zinc blende ZnO, neutral O vacancy (V_O), 32-atom supercell, Zn-rich conditions by DFT-LDA (remark: doubtful: it includes the strain energy of another functional's geometry) -> formation energy 1.42 eV
Mo4S5SeTe2 in P3m1, No. 156, neutral Se-on-S antisite defect (Se_S) (site 5 of 5), 36-atom supercell, elemental reference states by PBE+D3(BJ) -> formation energy 0.41 eV
(101) TlGaTe2 surface in I4/mcm, No. 140, 5.3 Å thick film by DFT-LDA (remark: doubtful: it includes the strain energy of another functional's geometry) -> surface energy 0.26 J/m2
(110) antifluorite Rb2Se surface, 17.2 Å thick film by DFT (PBE) -> surface energy 0.21 J/m2